First-principles data

Task: estimate the r²SCAN+rVV10 result for atomic Cl adsorbed on α-cristobalite SiO2(101) with 4.9 F per nm² (coverage 0.61 per nm²) (remark: not checked against measurements).
Answer: adsorption energy (negative if bound) -0.23 eV and adsorption energy (against half a free Cl2 molecule) 1.08 eV

Q: What does rev-vdW-DF2 give for adsorbed MoO₂Br₂ on Mo(110) with preadsorbed B at 23.2 atoms/nm² (1.12 nm² cell) (remark: this method missed its lab check on clean surfaces)?
A: The adsorption energy (negative if bound) is -0.53 eV.

Task: estimate the ωB97M-V//r²SCAN+rVV10 result for SOCl₂ on an amorphous HfO₂ film surface with [OH] = 6.7 nm⁻² (coverage 0.84 per nm², intact) (remark: not checked against measurements; one small patch, and a learned potential made the glass; at best metastable, as a reacted form is lower in r2SCAN+rVV10).
Answer: adsorption energy (negative if bound) -0.95 eV

Q: What does RPA@PBEsol//r²SCAN+rVV10 give for atomic O on β-Si₃N₄(0001) with NH₂ and NH groups at 6.0 and 6.0 per nm² respectively (coverage 0.67 per nm²) (remark: not checked against measurements; at best metastable, as a reacted form is lower in r2SCAN+rVV10)?
A: The adsorption energy (negative if bound) is -1.89 eV.

Task: estimate the ωB97M-V//r²SCAN+rVV10 result for BI₃ adsorbed on the hydroxylated α-Al₂O₃ (0001) surface (15.3 bridging OH nm⁻²) (coverage 0.73 per nm², intact) (remark: not checked against measurements; a bond of the surface opens).
Answer: adsorption energy (negative if bound) -1.70 eV

Q: What does ωB97M-V//r²SCAN+rVV10 give for CO on hydroxylated anatase TiO₂(001) with 4.7 terminal OH per nm² (coverage 0.78 per nm², intact) (remark: not checked against measurements; the real surface's reconstruction is left out)?
A: The adsorption energy (negative if bound) is -0.23 eV.

Task: estimate the RPA@PBEsol//r²SCAN+rVV10 result for AlMe3 adsorbed on Si(100)-(2×1), with one Cl on each dimer atom (coverage 0.85 per nm², intact) (remark: not checked against measurements; counts from the monomer, though the vapour can be largely dimers; at best metastable, as a reacted form is lower in r2SCAN+rVV10).
Answer: adsorption energy (negative if bound) -0.28 eV

Task: estimate the HSE06-D3//r²SCAN+rVV10 result for W(CO)₆(ads) on Si₀.₅Ge₀.₅(100)-(2×1)-H, with two H per dimer, one on each atom (coverage 0.82 per nm², intact) (remark: not checked against measurements; one random arrangement of the alloy).
Answer: adsorption energy (negative if bound) -0.59 eV

Q: What does RPBE//rev-vdW-DF2 give for C₂H₆ adsorbed on the Al/Ir termination of IrAl(110) (remark: the same calculation in rev-vdW-DF2 missed its lab check)?
A: The adsorption energy (negative if bound) is 0.12 eV and the formation energy (against CH4(g) and H2(g)) is 0.95 eV.

Q: What does HSE06-D3//r²SCAN+rVV10 give for HfCp(NMe2)3 adsorbed on diamond(100)-(2×1), with one H on each dimer atom (coverage 0.99 per nm², intact) (remark: not checked against measurements)?
A: The adsorption energy (negative if bound) is -0.78 eV.

Task: estimate the rev-vdW-DF2//r²SCAN+rVV10 result for SiH(NMe2)3 adsorbed on amorphous InGaZnO4 with 6.9 OH per nm² (coverage 0.86 per nm², intact) (remark: not checked against measurements; one small patch, and a learned potential made the glass; the surface is metastable, as it has a lower form; at best metastable, as a reacted form is lower in r2SCAN+rVV10).
Answer: adsorption energy (negative if bound) -0.97 eV

Task: estimate the rev-vdW-DF2 result for iPr-dad adsorbed on Ni/Si-terminated NiSi(111) (iPr-dad: 1,4-diisopropyl-1,4-diazabutadiene) (remark: this method missed its lab check; the surface itself rearranges).
Answer: adsorption energy (negative if bound) -3.49 eV and formation energy (against CH4(g), NH3(g) and H2(g)) 4.80 eV

Task: estimate the r²SCAN+rVV10//rev-vdW-DF2 result for SiHCl₃ on Si-precovered (8.8 nm⁻²), Si-terminated C54-TiSi₂(111) (1.36 nm² cell) (remark: the same calculation in rev-vdW-DF2 missed its lab check on clean surfaces).
Answer: adsorption energy (negative if bound) -0.37 eV

Q: What does RPBE-D3//r²SCAN+rVV10 give for BMe3 adsorbed on hydroxylated monoclinic ZrO2(-111), with 4.5 bridging OH per nm² (coverage 0.75 per nm², intact) (remark: not checked against measurements; a bond of the surface opens)?
A: The adsorption energy (negative if bound) is -0.72 eV.

Q: What does rev-vdW-DF2 give for CH₃CHNCH₃ adspecies on the Si-terminated (011) surface of IrSi (cell axes b < a < c) (remark: this method missed its lab check)?
A: The adsorption energy (negative if bound) is -1.69 eV and the formation energy (against CH4(g), NH3(g) and H2(g)) is 1.76 eV.

Task: estimate the rev-vdW-DF2//r²SCAN+rVV10 result for O₂ on the clean wurtzite ZnO(10-10) surface (coverage 0.75 per nm², intact) (remark: not checked against measurements).
Answer: adsorption energy (negative if bound) -0.16 eV

Task: estimate the rev-vdW-DF2 result for adsorbed HCOOH on Ru(0001) with preadsorbed O at 11.8 atoms/nm² (1.02 nm² cell) (remark: this method missed its lab check on clean surfaces).
Answer: adsorption energy (negative if bound) -0.62 eV and change in adsorption energy from the clean surface (positive if weaker) 0.22 eV

Q: What does r²SCAN+rVV10 give for acetylacetone (enol) adsorbed on bare monoclinic WO3(001) (coverage 0.92 per nm², intact)?
A: The adsorption energy (negative if bound) is -1.41 eV.

Task: estimate the RPBE//rev-vdW-DF2 result for adsorbed MoO₂ on tetragonal MoSi₂(112) (Si termination, 12.1 O/nm² preadsorbed) (1.24 nm² cell) (remark: the same calculation in rev-vdW-DF2 missed its lab check on clean surfaces; the surface itself rearranges; the layer rearranges into a higher form than its reference, and a lower one may exist; the layer has a lower arrangement that the search missed; may include a further rebuilding of the surface).
Answer: adsorption energy (negative if bound) -3.21 eV and change in adsorption energy from the clean surface (positive if weaker) 1.80 eV

Task: estimate the rev-vdW-DF2//r²SCAN+rVV10 result for MeOH adsorbed on bare rutile SnO2(110) (coverage 0.78 per nm², intact) (remark: depends on the slab's thickness).
Answer: adsorption energy (negative if bound) -1.66 eV

Task: estimate the vdW-DF2 result for BF3 adsorbed on bare Co(0001) (coverage 1.19 per nm², intact) (remark: the same calculation in r2SCAN+rVV10 missed its lab check).
Answer: adsorption energy (negative if bound) -0.19 eV

Task: estimate the vdW-DF2 result for NF3 adsorbed on bare NiAl(110) (coverage 1.08 per nm², intact) (remark: the same calculation in r2SCAN+rVV10 missed its lab check; at best metastable, as a reacted form is lower in r2SCAN+rVV10).
Answer: adsorption energy (negative if bound) -0.14 eV